Computed values

With r²SCAN, we obtain for Y5TaN6 [C2/m] a magnetic moment of 0.00 μ_B/atom.